Compound	Symmetry	Case	Method	Remark	Result
cubic In1 Mn7 N2	Fm-3m, cubic	(100) facet	r2SCAN	on the Mn3In side of (100), next to Mn	barrier to splitting gaseous H2 in r2SCAN 0.17 eV; transition-state energy for splitting H2 in r2SCAN 0.17 eV; energy of H2's fragments side by side in r2SCAN -0.92 eV
cubic As1 Mg3 Rh4	Im-3m, cubic	-	r2SCAN	-	volume 14.2 Å³ per atom